First-principles data

* amorphous In-Ga-Zn oxide (In:Ga:Zn = 2:2:1), O atom (bonded to 2 In, 1 Ga and 1 Zn; 2.77 Å from the defect) at interstitial H (charge -1; as H on metal; nearest metals In at 1.9 Å, In at 2.0 Å, In at 2.8 Å, In at 3.1 Å and In at 3.4 Å): r²SCAN (remark: not checked against measurements; a learned potential made the glass; usually not the lowest form at this charge; without the cell's charged background, about 0.2 eV higher per unit of positive charge; with the core hole its sign may differ) initial-state chemical shift of the O 1s binding energy from its mean in the defect-free film -0.06 eV, defect-induced initial-state shift in the O 1s binding energy of the same atom -0.03 eV
* silicon-rich hydrogenated amorphous silicon nitride (SiN:H) with 13% H (modelled as Si52N56H16), reaction Si-N + NH3 → Si-NH2 + H-N of one molecule with one Si-N bond, at one 1.71 Å bond picked as typical, with the attacked Si bonded to 1 H and 3 N, and the leaving N to 3 Si at angles of 115° and 118° to the bond: PBE0-D3(BJ) on r²SCAN+rVV10 geometries (remark: the glass is a bond-switching model) calculated E_g (Γ point, unreacted cell without the molecule) 4.09 eV, calculated zone-centre energy gap of the cell before the neighbouring molecule reacts 4.05 eV
* monoclinic ZrO2 (space group P21/c), N on O's site next to Si on Zr's site, charge -1, on the O site with 4 Zr at 2.15 to 2.27 Å, atom: N with 1 Si at 1.75 Å and 3 Zr at 2.25 to 2.34 Å, part of the defect: r²SCAN N Bader charge q (ground state) -1.92 e
* Si(100)-(2×1), with one F on each dimer atom, one impact of a neutral 25 eV Ar atom, incident along the normal, on a line that passes 1.31 Å from Si 2.5 Å below the top and 0.63 Å from Si 3.9 Å below the top, slab at 0 K, at the moment of the greatest force on the projectile: RPBE on r²SCAN geometries (remark: not checked against measurements; one trajectory, not a mean) potential energy with respect to the substrate at rest and the projectile at infinite separation 10.57 eV
* gaseous GaMe(OMe)⁺, singlet, cation of: methoxo(methyl)gallium: ωB97X-D3(BJ) central atom–ligand distance d(Ga–C) 1.903 Å, gallium–oxygen distance 1.684 Å, carbon–gallium–oxygen angle 172 deg
* a-SiO2 slab carrying 1.4 free OH per nm² of surface, etch step (*O)3SiF + HCl(g) → (*O)2SiClF + *OH (HCl breaking the Si-O back bond), at the Si that starts bonded to F at 1.58, O at 1.63, O at 1.63 and O at 1.65 Å, whose 1.65 Å bond breaks, 1.45 nm² cell: HSE06-D3(BJ)//r²SCAN+rVV10 with a ωB97M-V cluster correction (remark: not checked against measurements; one patch of a glass that a learned potential made; one site of one small amorphous model; other bonds change too; the surface is metastable, as it has a lower form) reaction energy ΔE_r (product relative to isolated reactants) -1.25 eV
* reaction Al(CH3CH(CH2)CH3)2* + ScCp2Cl* → Al(CH3CH(CH2)CH3)2Cl* + ScCp2* on Al/Sc-terminated Al3Sc(111): harmonic transition-state theory on RPBE//rev-vdW-DF2 log10 k_fwd (s⁻¹ per site, unit coverages) at 200 °C 2.2, log10 k_fwd (s⁻¹ per site, unit coverages) at 300 °C 4.0, log10 k_fwd (s⁻¹ per site, unit coverages) at 400 °C 5.3, 300 °C reverse rate constant per site at unit coverages, log10(k/s⁻¹) 9.7
* OH-covered Cu2O(100) (5.6 bridging OH per nm²), a model for native Cu oxide, reaction O-H* + SiMe2(NMe2)2 → O-SiMe2(NMe2)* + HNMe2 (SiMe2(NMe2)2 = bis(dimethylamino)dimethylsilane), 1.43 nm² cell: HSE06-D3(BJ)//r²SCAN+rVV10 (remark: not checked against measurements) reaction energy from the separated reactants to the adsorbed products -1.81 eV, overall energy change of reaction from isolated reactants to isolated products -1.33 eV, by-product desorption energy 0.48 eV
* O at the Ru(0001)/TiN(111) coincidence interface with N-terminated TiN, one solute atom per 1.01 nm², matched at 16:13 surface cells, rotated by 13.9°, TiN strained by 0.3% and 0.3%: GGA-PBEsol (remark: the same calculation in r2SCAN missed its lab check; an idealized interface, with no sites tried inside the TiN) Rice-Wang change in work of separation per solute atom, solute on the Ru fracture surface (negative if embrittling) -2.49 eV
* the gas-phase dissociative ionization e⁻ + ZrCl2(OH)2 → ZrCl(OH)2 + Cl⁺ + 2 e⁻: CCSD(T)//ωB97X-D3(BJ) (remark: not checked against measurements) thermochemical threshold E_th(0 K) 17.94 eV
* gas-phase DEA reaction RuI(CO)2 + e⁻ → Ru(CO)2 + I⁻: ωB97M-V//ωB97X-D3(BJ) (remark: not checked against measurements) thermochemical threshold E_th(0 K) -0.11 eV
* interstitial Rh in amorphous Ru50Ti50, relaxed from the largest voids, mean over sites: PBEsol on r²SCAN geometries (remark: the same calculation in r2SCAN missed its lab check; a learned potential made the glass; single hops understate the barrier to diffusion) activation energy of the lowest-barrier elementary jump 1.32 eV
* reaction in which aqueous peracetic acid oxidizes the silicon–hydrogen bond of the Si(GeH3)3-H cluster model for SiGe, 3 further explicit waters, etchant at 1 mol/L, one-step oxidation: LC-ωPBE-D3(BJ)/SMD//B3LYP-D4 (remark: this method missed its lab check; the change with temperature is unreliable; B3LYP-D4 and ωB97M-V disagree, so the saddle may be misplaced) log10 of the Eyring rate constant per bond (s⁻¹) at 80 °C and 1 M etchant -12.3
* 4-atom Pt cluster on the bare TiN(100) surface, lowest form found, unreacted with the surface: r²SCAN+rVV10 (remark: this method missed its lab check; a larger cell may hold a lower, longer shape) E_b/n relative to isolated adatoms (positive = attractive) 0.71 eV, energy cost of splitting off one atom as an isolated adatom 0.96 eV, energy per atom relative to the bulk metal 1.11 eV, cohesive energy per atom of the adsorbed cluster, including its bonding to the surface, vs. free atoms (positive = bound) 5.00 eV, binding energy relative to separate adsorbed clusters of 2 and 2 atoms (positive if bound) 1.53 eV
* baddeleyite-type hafnium(IV) oxide, In on the Hf site (InHf), charge 0, spin 1/2, about C1 symmetry, nucleus: O with 2 Hf at 2.07 to 2.11 Å, 1 O at 2.33 Å and 1 In at 2.49 Å, with the most spin: HSE (remark: a lower, rearranged state exists) site-projected net spin of p character (PAW sphere) 0.530 electrons
* isolated K⁰–Mn⁰ atom pair, lowest electronic state found, head-on collision, by centre-of-mass energy: scalar-relativistic MP2 (remark: not checked against measurements; less sure, as one determinant describes the pair poorly) apsis of the collision at 3 eV 2.145 Å
* rutile germanium(IV) oxide (space group P42/mnm, No. 136), complex formed by Ga on the Ge site and interstitial H (Ga_Ge–H_i), charge 0, C1 symmetry: RPBE at r²SCAN's lattice H–O bond length at the defect 0.993 Å, H...O separation between the hydrogen of the defect and the closest acceptor it points towards 1.885 Å
* diamond-cubic germanium (space group Fd-3m, No. 227), complex formed by a C substitutional and interstitial H (C_Ge–H_i), in its lowest form at each charge: DD-r²SCAN charge-state -1 relaxation volume, Fermi level pinned to the valence band edge -14.7 Å³, V_rel (q = -1, E_F = CBM) -22.5 Å³, strain derivative of the defect formation energy, dE_f/dε, for biaxial tension in the (001) plane, q = -1, E_F at the VBM 88 meV/%, lowest slope of formation energy vs. tensile strain among defect orientations, uniaxial stress along [110], charge -1, Fermi level at the valence band maximum -9 meV/%, max. dE_f/dε over orientations (uniaxial stress ∥ [110], tensile ε > 0, q = -1, E_F = E_VBM) 96 meV/%
* w-aluminium nitride, Cl on the N site (ClN), charge +1, spin 1/2, about Cs symmetry, nucleus: Al with 4 N at 1.85 to 1.92 Å, 4.84 Å from the atom with the most spin: r²SCAN on HSE06 geometries aluminum-27 nuclear quadrupole coupling eQV_zz/h 3.24 MHz, integrated spin magnetization in the atom's Voronoi volume 0.010 electrons
* rutile TiO2 with 1 Sr for Ti and 2 interstitial H in 16 formula units, lowest arrangement found, stress-free, space group P1, the ideal rutile cell's axes a ≤ b: GGA-PBEsol (remark: not checked against measurements; the rutile cell can't hold a distortion that may lower it) cell length a 4.586 Å, b 4.722 Å, lattice parameter c 3.002 Å, volume per f.u. 32.48 Å³, largest departure of a unit-cell angle from 90° 1.9 deg
* 4H-SiC (space group P63mc), B on Si's site next to interstitial F, in its lowest form at each charge: r²SCAN (remark: not checked against measurements) P_min (q = 0), lowest principal value of the elastic dipole tensor P_ij (P > 0 for expansion) -6.3 eV, intermediate eigenvalue of the elastic dipole tensor in charge state 0 (positive for lattice expansion) -4.2 eV, highest principal component of the elastic dipole tensor, P_max (charge state 0, positive for expansion of the host) 27.6 eV
* gaseous Mo(NtBu)Cl2, name: (tert-butylimido)dichloromolybdenum: binary-encounter-Bethe (BEB) theory on Hartree-Fock orbitals with an ωB97M-V threshold (remark: not checked against measurements; Hartree-Fock's electronic state may differ from DFT's) maximum total electron-impact ionization cross section 22.0 Å², energy of the electron-impact ionisation cross-section maximum 76 eV
* the reaction BHCl* → BH* + Cl* on Ir(111): harmonic transition-state theory on rev-vdW-DF2 (remark: this method missed its lab check on barriers) log₁₀ of the forward rate constant k_f (s⁻¹) at 200 °C 12.1, log₁₀ of the forward rate constant k_f (s⁻¹) at 300 °C 12.3, log₁₀ of the forward rate constant k_f (s⁻¹) at 400 °C 12.4, 300 °C reverse rate constant per site at unit coverages, log10(k/s⁻¹) 7.0
* amorphous multicomponent oxide with In, Ga and Zn cations in a mole ratio of 10:1:1, In atom (bonded to 6 O; 3.86 Å from the defect) at interstitial H (charge -1; as H on metal; nearest metals In at 1.8 Å, In at 2.1 Å, In at 2.8 Å, In at 2.8 Å and In at 2.8 Å): LAK on r²SCAN geometries (remark: such values missed their lab check, which had only other elements; a learned potential made the glass; usually not the lowest form at this charge) nuclear quadrupole interaction constant C_Q(¹¹⁵In) 118 MHz